Computed values

* FeCo6Zn3 in P21/m, (10-2) surface: RPBE (remark: on (10−2), C next to Co, O to Co and Fe) RPBE transition-state energy for CO₂ dissociation 0.46 eV